First-principles data

B1WC gives SnS2 (Fd-3m) (remark: doubtful: it includes the strain energy of another functional's geometry) an energy relative to the 1T phase of 2.29 meV per atom.